Simulation summary

## wurtzite aluminum nitride, C$_\text{Al}$ defect, charge +2, Cs symmetry, local vibrational mode: the 3rd highest of 3, mostly of atoms other than the defect's C
PBEsol at r²SCAN's lattice results
remark: may lie within the host's longitudinal optical band
harmonic frequency: 929 1/cm

## hydroxylated α-cristobalite SiO$_2$(101) (single silanols, 4.9 OH/nm²), band of the antisymmetric C-H stretch of CH3 bonded to Si (6 modes per cell) at the reacting site before the step O-SiMe3* + HfCl4 → O-HfCl3* + SiMe3Cl (earlier: SiMe3(NMe2) binds at O-H and loses NMe2 as HNMe2), cell covering 1.6 square nanometres
r²SCAN+rVV10 results
remark: such values missed their lab check in r2SCAN+rVV10
intensity-weighted band center in the harmonic approximation: 3094 1/cm
band position with Morse anharmonic correction: 2968 1/cm
harmonic frequency ω of the deuterated analog (D for H): 2288 1/cm

## 2H-molybdenum disulfide [P6$_3$/mmc, no. 194], C$_\text{S}$–Ti$_\text{Mo}$ center, 2H polytype, at the measured lattice, charge 0, Cs symmetry, local vibrational mode: the 3rd highest of 3
PBEsol results
remark: may lie within the host's longitudinal optical band
harmonic frequency: 502 1/cm

## Si(100)-(2×1), with one H on each dimer atom, band of the torsion of CH3 bonded to C (2 modes per cell) at the reacting site after the step Si-H* + Mo(NtBu)2(NMe2)2 → Si-Mo(NtBu)2(NMe2)* + HNMe2, 1.2 nm² cell
r²SCAN+rVV10 results
remark: the product may have lower forms
intensity-weighted band center in the harmonic approximation: 302 1/cm
harmonic frequency ω of the deuterated analog (D for H): 220 1/cm

## hexagonal gallium nitride, Li$_\text{Ga}$–Mn$_\text{Ga}$ center, charge -2, Cs symmetry, local vibrational mode: the highest of 8, mostly of atoms other than the defect's Li
HSE06 at r²SCAN's lattice results
remark: may lie within the host's longitudinal optical band
harmonic frequency: 756 1/cm

## Rh(111) (clean), band of the symmetric C-H stretch of CH3 bonded to In (2 modes per cell) at the reacting site after the step InMe3 → InMe2* + Me*, cell covering 1.0 square nanometres
PBEsol results
remark: such values missed their lab check in r2SCAN+rVV10; the product may have lower forms
intensity-weighted band center in the harmonic approximation: 2951 1/cm

## amorphous InGaZnO$_4$ surface carrying 6.9 × 10¹⁴ OH/cm², band of the bend of OH bonded to Ga (the higher in wavenumber of 2 such; one mode per cell) at the reacting site before the step O-H* + WF6 → O-WF5* + HF, cell covering 1.2 square nanometres
rev-vdW-DF2 results
remark: such values missed their lab check in r2SCAN+rVV10; one small patch, and a learned potential made the glass
harmonic vibrational frequency: 872 1/cm

## pristine InP(110), band of the antisymmetric C-H stretch of CH3 bonded to N (the lower in wavenumber of 2 such; one mode per cell) at the reacting site after the step SiMe3(NMe2) → SiMe3* + NMe2*, cell covering 1.5 square nanometres
rev-vdW-DF2 results
remark: the product may have lower forms
harmonic vibrational frequency: 2847 1/cm

## hydroxylated monoclinic ZrO$_2$(001) (bridging OH density 7.5 nm⁻²), band of the bend of OH bonded to two Zr (the highest in wavenumber of 4 such; one mode per cell) at the reacting site after the step O-H* + HfCl4 → O-HfCl3* + HCl, cell covering 1.1 square nanometres
PBEsol results
remark: such values missed their lab check in r2SCAN+rVV10; the product may have lower forms
harmonic vibrational frequency: 1172 1/cm

## cubic Y2O3 [Ia-3], Ca on Y's site next to N on O's site, charge +3, C1 symmetry, local vibrational mode: the highest of 3
PBEsol at r²SCAN's lattice results
remark: its lab check passed, but had no case like this
harmonic frequency: 1064 1/cm

## hydroxylated MgO(111), with 13.1 bridging OH per nm², band of the Hf-O stretch of O bonded to Hf and three Mg (mixed with the Mg-O stretch of O bonded to Hf and three Mg; one mode per cell) at the reacting site after the step O-H* + Hf(NMe2)4 → O-Hf(NMe2)3* + HNMe2, 0.9 nm² cell
rev-vdW-DF2 results
remark: such values missed their lab check in r2SCAN+rVV10; the product may have lower forms
harmonic vibrational frequency: 659 1/cm

## otherwise H-passivated Ge(001)-(2×1) surface, band of the antisymmetric stretch of H bonded to B and Ge (mixed with the symmetric stretch of H bonded to B and Ge; one mode per cell) at the reacting site after the step B2H6(g) → BH3* + BH3(g) (at the two atoms of one dimer (bare Ge and bare Ge)), cell covering 2.6 square nanometres
r²SCAN+rVV10 results
remark: the product may have lower forms
harmonic vibrational frequency: 1377 1/cm
harmonic frequency ω of the deuterated analog (D for H): 979 1/cm

## Ru(0001) (clean), band of the antisymmetric deformation of CH3 bonded to three Ru (4 modes per cell) at the reacting site before the step AlMe2* → AlMe* + Me* (earlier: AlMe3 monomer dissociates at its bond to Me), cell covering 1.0 square nanometres
r²SCAN+rVV10 results
remark: such values missed their lab check in r2SCAN+rVV10; one Me had left the Al atom beforehand, which the equation doesn't show; other bonds also changed, which the equation doesn't show
intensity-weighted band center in the harmonic approximation: 1317 1/cm
harmonic frequency ω of the deuterated analog (D for H): 956 1/cm

## ferroelectric orthorhombic hafnium oxide, v$_\text{O}$–H$_\text{i}$ center, charge -3, at a 3-fold site of O, C1 symmetry, local vibrational mode: the 3rd highest of 3
RPBE at r²SCAN's lattice results
remark: the structure may be metastable in r2SCAN
harmonic frequency: 840 1/cm

## 2H-tungsten diselenide [P6$_3$/mmc, no. 194], P$_\text{Se}$–v$_\text{W}$ center, 2H polytype, at the measured lattice, charge -1, Cs symmetry, local vibrational mode: the highest of 2
RPBE results
remark: the ground state's spin is unsure
harmonic frequency: 386 1/cm

## Si$_{0.5}$Ge$_{0.5}$(100), with OH on each dimer's Si and H on its Ge, on alternate sides of the row, band of the O-H stretch of OH bonded to Si (3 modes per cell) at the reacting site before the step O-H* + MoO2Cl2 → O-MoO2Cl* + HCl, cell covering 1.2 square nanometres
rev-vdW-DF2 results
remark: one random arrangement of the alloy
intensity-weighted band center in the harmonic approximation: 3664 1/cm

## alpha-SnO [P4/nmm], vacancy of Sn next to interstitial H, charge -1, C1 but nearly Cs symmetry, local vibrational mode: the 2nd highest of 3, a bend or wag of H across its bond to O
r2SCAN results
harmonic frequency: 770 1/cm
ω$_{harm}$ (defect H → D): 580 1/cm
ω$_{harm}$ (¹⁶O→¹⁸O, one O at 0.97 Å from defect H): 766 1/cm

## bare Ir(111), band of the rock of CH3 bonded to Si (the highest in wavenumber of 3 such; 3 modes per cell) at the reacting site before the step SiMe3* → SiMe2* + Me* (earlier: SiMe3(NMe2) dissociates at its bond to NMe2), 1.0 nm² cell
rev-vdW-DF2 results
remark: such values missed their lab check in r2SCAN+rVV10
intensity-weighted band center in the harmonic approximation: 805 1/cm

## clean Si$_{0.75}$Ge$_{0.25}$(001)-(2×1) surface, band of the Si-H stretch of SiH bonded to three Si (one mode per cell) at the reacting site after the step PH3(g) → PH2* + H* (at the two atoms of one dimer (bare Si and bare Si)), cell covering 2.4 square nanometres
PBEsol results
remark: the product may have lower forms
harmonic vibrational frequency: 2098 1/cm

## CuAu-I ordered InGaAs2 [P-4m2], Si on Ga's site next to a vacancy of As, In and Ga in alternate (001) planes (the real alloy is mostly random), charge 0, Cs symmetry, local vibrational mode: the 3rd highest of 3
RPBE at r²SCAN's lattice results
remark: may lie within the host's longitudinal optical band
ω$_{harm}$ (64-site cell, 1 k-point): 280 1/cm

## bare Mo(110), band of the in-plane vibration of H bonded to three Mo (mixed with the up-and-down vibration of H bonded to three Mo; the 2nd highest in wavenumber of 3 such; one mode per cell) at the reacting site after the step SiH3* → SiH2* + H* (earlier: SiH4 dissociates at its bond to H), 1.1 nm² cell
rev-vdW-DF2 results
remark: such values missed their lab check in r2SCAN+rVV10; the product may have lower forms
harmonic vibrational frequency: 816 1/cm

## β-Si$_3$N$_4$(0001) with 6.0 NH$_2$/nm² and 6.0 NH/nm², band of the antisymmetric N-H stretch of weakly hydrogen-bonded NH2 bonded to Si (one mode per cell) at the reacting site after the step N-H* + N-HfCl3* → (N)2HfCl2* + HCl (earlier: HfCl4 binds at N-H and loses Cl as HCl), cell covering 1.5 square nanometres
r²SCAN+rVV10 results
remark: such values missed their lab check in r2SCAN+rVV10; the product may have lower forms
harmonic vibrational frequency: 3639 1/cm
harmonic frequency ω of the deuterated analog (D for H): 2681 1/cm

## 4H-silicon carbide, Mg$_\text{Si}$–O$_\text{i}$ center, 4H polytype, charge +1, Cs symmetry, local vibrational mode: the only one, mainly a stretch of C-O
PBEsol at r²SCAN's lattice results
harmonic frequency: 1280 1/cm

## Au(111) (clean), band of the symmetric C-H stretch of CH3 bonded to N (2 modes per cell) at the reacting site after the step SiMe3(NMe2) → SiMe3* + NMe2*, cell covering 1.2 square nanometres
PBEsol results
remark: such values missed their lab check in r2SCAN+rVV10; the real surface's full reconstruction is left out; the product may have lower forms
intensity-weighted band center in the harmonic approximation: 2828 1/cm